DFT results

r²SCAN on HSE06 geometries predicts that a pair made of Mg on the Si site and vanadium on the Si site in 4H-SiC (P6_3mc, No. 186) (4H polytype, charge -2, spin 1/2, on the quasi-cubic site of Si and the quasi-cubic site of Si, about C1 symmetry, nucleus: Si with 4 C at 1.81 to 1.91 Å, 3.1 Å from the atom with the most spin) (remark: the isotropic part lacks core polarization) has an isotropic ²⁹Si hyperfine coupling a of -32.0 MHz and an axial ²⁹Si hyperfine coupling b (A∥ = a + 2b) of -1.43 MHz.
r²SCAN on HSE06 geometries predicts that a substitutional Bi atom in Si (charge 0, spin 1/2, about Td symmetry, nucleus: Si with 3 Si at 2.33 Å and 1 Bi at 2.63 Å, with the most spin, mean of 4 alike) (remark: the cell is far too small for this state; the isotropic part lacks core polarization) has an isotropic ²⁹Si hyperfine coupling a of -8.07 MHz and an axial ²⁹Si hyperfine coupling b (A∥ = a + 2b) of -5.78 MHz.